{"formula": "yttrium scandium indium nitride (YScInN₃)", "sg": "P3m1", "case": "+1.6% (10-10) biaxial strain", "xc": "PBEsol", "frequency of the lowest Γ-point optical mode (negative values denote imaginary frequencies) [cm⁻¹]": 89.54, "mean electronic dielectric constant ε∞": 9.492, "direction-averaged n(0)": 3.081}
{"formula": "ordered Ge₀.₇₅Si₀.₂₅", "sg": "C2/m", "case": "+1% axial strain in the [001] direction", "xc": "MACE-MPA-0 (machine-learned potential)", "frequency of the lowest Γ-point optical mode (negative values denote imaginary frequencies) [cm⁻¹]": 74.46}
{"formula": "chromium oxide (CrO₃)", "sg": "Ama2", "xc": "GW (G0W0@PBE)", "calculated lowest direct bandgap [eV]": 3.868, "measured": "optical gap 2.0 eV (crystalline)"}
{"formula": "hafnium platinum sulfide (HfPtS₄)", "case": "2D slab", "xc": "r2SCAN", "EA [eV]": 5.3}
{"formula": "intermetallic Nb₂VRe", "sg": "P2/m", "xc": "PBEsol", "compression modulus [GPa]": 235}
{"formula": "lead zirconium tantalum selenide (PbZrTa₂Se₈)", "sg": "Cm", "xc": "r2SCAN", "remark": "doubtful: it includes the strain energy of another functional's geometry", "enthalpy of formation [eV atom⁻¹]": -0.8}
{"formula": "bismuth titanium oxide (BiTiO₃)", "sg": "R3m", "xc": "revPBE", "DOS near EF (about ±0.2 eV) [states/eV per atom]": 0.675}
{"formula": "Ge₃Sb₄", "sg": "P6₃/m", "xc": "PBEsol", "average volume per atom [Å^3/atom]": 33}